| Compound | Symmetry | Method | Remark | ΔEf [eV atom⁻¹] |
|---|---|---|---|---|
| VCr7N8 | #156 | SevenNet-0 (machine-learned potential) | doubtful | -0.64 |
| BAlN2 | P-4m2 | RPBE | - | -0.81 |
| Pt4GeSi3 | Pm | r²SCAN | doubtful: it includes the strain energy of another functional's geometry | -0.63 |
| YScN2 | #8 | DFT-LDA | - | -2.16 |